DFT results

tetragonal MgRh4CoGa2 [P4/mmm], +3.6% shear strain between [001] and [110] / PBEsol / average nearest-neighbor distance: 2.548 Å / shortest bond length from Rh to its first coordination sphere: 2.533 Å / largest Rh–ligand distance in the first coordination shell: 3.107 Å
Ca2In6Cd [P-3m1], on the lattice of Sr2In6Cd / PBEsol / average nearest-neighbor distance: 3.057 Å / average distance from the Ca site to its 18 nearest neighbors: 3.756 Å
C7H4Br2O [P21/m], +3% biaxial strain in the (010) plane, other dimensions held / HSE06+D3 / average nearest-neighbor distance: 1.260 Å / shortest bond length from H to its first coordination sphere: 1.084 Å / largest H–ligand distance in the first coordination shell: 1.084 Å
rhombohedral Hf3ZrCN2 [R3m] / PBEsol (remark: doubtful: the cell's symmetry or starting geometry may have kept it from a lower structure) / average nearest-neighbor distance: 2.238 Å / shortest bond length from C to its first coordination sphere: 2.227 Å / largest C–ligand distance in the first coordination shell: 2.287 Å
rhombohedral Cu2CrBr6 [R3], on the lattice of Cu2CrCl6 / rev-vdW-DF2 / average nearest-neighbor distance: 2.484 Å / average distance from the Br site to its 2 nearest neighbors: 2.502 Å
Sc3As2Se [P-3m1], +1.5% uniaxial strain along [11-20], other dimensions held / r2SCAN / average nearest-neighbor distance: 2.710 Å / shortest bond length from Sc to its first coordination sphere: 2.678 Å / largest Sc–ligand distance in the first coordination shell: 2.837 Å
tetragonal ordered Au3In0.5Al0.5 [P4/mmm], on the lattice of Pt6InAl / r2SCAN / average nearest-neighbor distance: 2.755 Å / average distance from the Au site to its 12 nearest neighbors: 2.796 Å
LaCu6As2 [P4/mmm], on the lattice of SrCu6As2 / r2SCAN / average nearest-neighbor distance: 2.554 Å / average distance from the La site to its 16 nearest neighbors: 3.389 Å
Sc6Sn2C [P-3m1], on the lattice of Sc6Sn2O / r2SCAN / average nearest-neighbor distance: 2.424 Å / average distance from the C site to its 6 nearest neighbors: 2.213 Å
trigonal RuPt6Ag3 [P3m1], on the lattice of RuCo6Ag3 / r2SCAN / average nearest-neighbor distance: 2.621 Å / average distance from the Pt site to its 12 nearest neighbors: 2.653 Å
rhombohedral Hf2AlN [R3m], on the lattice of Hf2InN / r2SCAN / average nearest-neighbor distance: 2.454 Å / average distance from the Al site to its 12 nearest neighbors: 3.135 Å
BaYSe2H [P4/mmm], on the lattice of BaYSe2F / HSE06 / average nearest-neighbor distance: 2.692 Å / average distance from the H site to its 2 nearest neighbors: 2.174 Å
orthorhombic LaSO [Cmce], +2.4% shear strain between [100] and [001] / PBEsol / average nearest-neighbor distance: 2.278 Å / shortest bond length from O to its first coordination sphere: 2.363 Å / largest O–ligand distance in the first coordination shell: 2.405 Å
NaKSe [Cmme], on the lattice of NaAgSe / PBEsol / average nearest-neighbor distance: 2.817 Å / average distance from the K site to its 2 nearest neighbors: 3.028 Å
monoclinic C2H6Zn [P2_1/c], on the lattice of C2H6Cd / HSE06+D3 / average nearest-neighbor distance: 1.187 Å / average distance from the Zn site to its 2 nearest neighbors: 1.939 Å
monoclinic AgAuSnO2 [C2/c], on the lattice of AgAuPbO2 / r2SCAN / average nearest-neighbor distance: 2.104 Å / average distance from the Sn site to its 4 nearest neighbors: 2.282 Å
orthorhombic Ba2MgBi2 [Cmc2_1], -2.4% uniaxial strain along [010], other dimensions held / r2SCAN / average nearest-neighbor distance: 3.178 Å / shortest bond length from Mg to its first coordination sphere: 2.946 Å / largest Mg–ligand distance in the first coordination shell: 3.098 Å
hexagonal AlB2 [P6/mmm], on the lattice of MgB2 / PBEsol / average nearest-neighbor distance: 2.009 Å / average distance from the Al site to its 12 nearest neighbors: 2.490 Å
rhombohedral Hf3Co4Al [R-3m], on the lattice of Hf3Ru4Al / r2SCAN / average nearest-neighbor distance: 2.696 Å / mean first-shell distance ⟨R⟩ for the Co site: 2.863 Å
AgSb2BiSe6, two-dimensional (2D) nanosheet / PBEsol / average nearest-neighbor distance: 2.599 Å / distance between the outermost atomic planes: 3.676 Å / lattice parameter along the a axis: 6.810 Å / average distance from the Sb site to its 4 nearest neighbors: 2.619 Å
trigonal HfSnPtS6 [P3m1], on the lattice of HfSnPtSe6 / r²SCAN+D3(BJ) / average nearest-neighbor distance: 2.538 Å / average distance from the S site to its 3 nearest neighbors: 2.538 Å
tetragonal CoPd4 [I4/mmm], spins 120° spiral / PBEsol / average nearest-neighbor distance: 2.625 Å
SrLaPt2P2 [P-3m1], +2% biaxial strain in the (0001) plane, other dimensions held / r2SCAN / average nearest-neighbor distance: 2.724 Å / shortest bond length from Sr to its first coordination sphere: 3.315 Å / largest Sr–ligand distance in the first coordination shell: 3.326 Å
orthorhombic VMnCoPd [Pmmm], on the lattice of VMnCoNi / PBEsol (remark: doubtful) / average nearest-neighbor distance: 2.470 Å / average distance from the Pd site to its 12 nearest neighbors: 2.484 Å
MnSO4 [Cmcm], +4.5% shear strain between [010] and [100] / r2SCAN / average nearest-neighbor distance: 1.577 Å / shortest bond length from O to its first coordination sphere: 1.457 Å / largest O–ligand distance in the first coordination shell: 1.498 Å
K2Fe2AlGaH12 [C2], +3% biaxial strain in the (001) plane, other dimensions held / r2SCAN / average nearest-neighbor distance: 1.721 Å / shortest bond length from Al to its first coordination sphere: 1.800 Å / largest Al–ligand distance in the first coordination shell: 1.811 Å
Rb3RhO4 [I4/mmm], on the lattice of Cs3RhO4 / r2SCAN / average nearest-neighbor distance: 2.324 Å / mean first-shell distance ⟨R⟩ for the Rb site: 3.111 Å
hexagonal TiCoSi [P-62m], +0.75% shear strain between [11-20] and [0001] / r2SCAN / average nearest-neighbor distance: 2.396 Å / shortest bond length from Co to its first coordination sphere: 2.312 Å / largest Co–ligand distance in the first coordination shell: 2.934 Å
tetragonal Ba4Hf3O10 [I4/mmm], -3% uniaxial strain along [001], other dimensions held / HSE06 / average nearest-neighbor distance: 2.206 Å / shortest bond length from O to its first coordination sphere: 2.029 Å / largest O–ligand distance in the first coordination shell: 2.078 Å
monoclinic TiPtNi2Si4 [Pm], -3% uniaxial strain along [001], other dimensions held / r2SCAN / average nearest-neighbor distance: 2.325 Å / shortest bond length from Si to its first coordination sphere: 2.250 Å / largest Si–ligand distance in the first coordination shell: 2.629 Å
orthorhombic BaPbTi2O6 [Amm2], +2.4% uniaxial strain along [010], other dimensions held / r2SCAN / average nearest-neighbor distance: 2.027 Å / shortest bond length from O to its first coordination sphere: 1.853 Å / largest O–ligand distance in the first coordination shell: 2.000 Å
monoclinic Mn2Fe3Co2 [Cm], +5.4% shear strain between [010] and [001] / PBEsol / average nearest-neighbor distance: 2.365 Å / shortest bond length from Fe to its first coordination sphere: 2.362 Å / largest Fe–ligand distance in the first coordination shell: 2.448 Å